Calculated properties

Formula  Space group  System  Functional  Remark  Isotropic hyperfine parameter a for zirconium-91 [MHz]
monoclinic ZrO₂  P2₁/c  La–Cl defect pair (La_Zr–Cl_O), charge -1, spin 1/2, on the O site with 3 Zr at a mean 2.09 Å, about C1 symmetry, nucleus: Zr with 6 O at 2.05 to 2.30 Å and 1 Cl at 2.49 Å, with the most spin  HSE06  hardly checked against measurements for such a metal; much of the isotropic part may be the PAW potential's error; the isotropic part is numerically unsure by about 3 MHz; the orbital term is left out, and may be large; the isotropic part lacks core polarization  62.1